Simulation summary

Crystal; Symmetry; Functional; Colour parameter L*; a* (CIELAB colour); Color parameter b*; C*_ab
Pt2ZnAl; I4/mmm, tetragonal; r²SCAN; 76; 7; 8; 11
RhPtIn; P6_3/mmc, hexagonal; r²SCAN; 80; 2; 4; 5
Sc2Ni2Sn; Cmmm; r²SCAN; 75; 4; -3; 5
CaRuGa5; P4/mmm, tetragonal; r²SCAN; 81; 3; 0.00; 3
VMo2B4; Immm; r²SCAN; 79; 2; 9; 9
La6InSn; P4/mmm; r²SCAN; 83; 0.00; 4; 4
HfRuGa5; P4/mmm, tetragonal; r²SCAN; 75; 3; 4; 5
Co2O(PO4); I4_1/amd, tetragonal; r2SCAN+U; 32; 14; 2; 14
HfZrTi2P2; I4mm, tetragonal; r²SCAN; 77; 2; 3; 3
Co2PdPt; Cmmm, orthorhombic; r²SCAN; 85; -1; 3; 3
Ca2GaBr; P2_1/m, monoclinic; r2SCAN+rVV10; 70; 0.00; 3; 3
D019 YMg3; -; r²SCAN; 84; 1; 8; 8